Computed values

HSE gives the vacancy–calcium complex (v_O–Ca_Zr) in monoclinic ZrO₂ [No. 14] (charge -1, spin 1/2, on the O site with 3 Zr at a mean 2.09 Å, about C1 symmetry, nucleus: Zr with 7 O at 2.06 to 2.27 Å, 3.4 Å from the atom with the most spin) (remark: hardly checked against measurements for such a metal; much of the isotropic part may be the PAW potential's error; the isotropic part is numerically unsure by about 3 MHz; the orbital term is left out, and may be large; the isotropic part lacks core polarization) a ⁹¹Zr principal hyperfine coupling constant of smallest magnitude of -8.46 MHz, an intermediate-magnitude principal value of the ⁹¹Zr hyperfine tensor of -9.36 MHz and an A(⁹¹Zr) principal value (largest in magnitude) of -10.3 MHz.

HSE predicts that W on Hf's site in HfZrO4 [Pc] (polar orthorhombic phase, Hf and Zr in alternate (001) planes, charge 0, spin 1, about C1 symmetry, nucleus: Zr with 7 O at 2.04 to 2.26 Å, 3.44 Å from the atom with the most spin) (remark: hardly checked against measurements for such a metal; the isotropic part is numerically unsure by about 3 MHz; the isotropic part lacks core polarization) has a ⁹¹Zr principal hyperfine coupling constant of smallest magnitude of -6.04 MHz, an intermediate-magnitude principal value of the ⁹¹Zr hyperfine tensor of -6.61 MHz and an A(⁹¹Zr) principal value (largest in magnitude) of -7.31 MHz.